Calculated properties

With HSE06-D3(BJ) on r2SCAN+rVV10 geometries, we obtain for an antiparallel bilayer of H-WTe2 on GaS in AbbA AcA stacking (anion positions in capital letters, lowest plane first, strained to remove the lattice mismatch) (remark: not checked against measurements; sensitive to the layer spacing, which this method didn't relax) an energy with respect to the AbbA BaB stacking configuration of 123.83 meV per unit cell.